First-principles data

| Formula | Space group | System | Theory | Surface energy σ [J/m^2] |
|---|---|---|---|---|
| AuPS4 | #2 | (101)-oriented surface | r2SCAN+rVV10 | 0.1 |
| Bi2Ge3S6 | #160 | (0001)-oriented surface | r2SCAN+rVV10 | 0.2 |